- the gas-phase dissociative electron attachment e⁻ + MgCp2(OH2) → MgCp(OH2) + Cp⁻: ωB97M-V//ωB97X-D3(BJ) (remark: not checked against measurements) thermochemical reaction threshold ΔE(0 K) 1.72 eV
- Σ5 (210)[001] symmetric tilt GB in CsCl-type NiAl with Mn on Al sites, 5.45 solute atoms/nm²: r2SCAN + Landauer transport (remark: this method missed its lab check on pure metals' clean boundaries; what a magnetic solute adds depends strongly on the functional; may not be converged) spin-up areal resistance 1.95 fΩ m², spin-down specific resistance 2.43 fΩ m²